Calculated properties

gaseous Sn(allyl)Me3, name: (allyl)trimethyltin | CCSD(T)//ωB97X-D3(BJ) (remark: not checked against measurements) | IP_vert 8.56 eV | AIE 7.73 eV